First-principles data

amorphous InGaZnO4 with a low mass density of 5.24 g cm⁻³, Zn atom (bonded to 4 O; to 5 O without the defect; 3.69 Å from the defect) at interstitial H (charge +1; as a hydroxyl; nearest metals In at 2.4 Å, In at 2.6 Å, Ga at 2.9 Å, Ga at 3.0 Å and Zn at 3.2 Å)
functional: r2SCAN
remark: not checked against measurements; a learned potential made the glass; without the cell's charged background, about 0.2 eV higher per unit of positive charge; with the core hole its sign may differ
ΔE_B(Zn 1s, initial state) with respect to the pristine-film Zn average: -0.48 eV
initial-state ΔBE(Zn 1s) vs. the same atom without the defect: 0.12 eV